Computed values

Crystal	Space group	Method	ΔE_mix vs. Pm-3m PdIn and Pm-3m PtIn [meV per atom]
tetragonal PdPtIn2	P4/mmm, no. 123	SevenNet-l3i5 (machine-learned potential)	3.308